Calculated properties

Within DD-PBE0 on HSE06 geometries, Zr incorporated on the Al sublattice in sapphire (Al2O3) (charge -1, spin 1, about C3 symmetry, nucleus: Al with 6 O at 1.84 to 1.97 Å, 4.76 Å from the atom with the most spin, mean of 3 alike) (remark: the sign means little, as η is near 1) is found to have a ²⁷Al quadrupolar coupling constant of 2.16 MHz.
Within r²SCAN on HSE06 geometries, O in an interstitial position in AlN (aluminum nitride) (charge -1, spin 1/2, about Cs symmetry, nucleus: Al with 4 N at 1.77 to 1.91 Å, 1.77 Å from the atom with the most spin) (remark: this charge is never the stable one; the sign means little, as η is near 1) is found to have a ²⁷Al quadrupolar coupling constant of 8.33 MHz.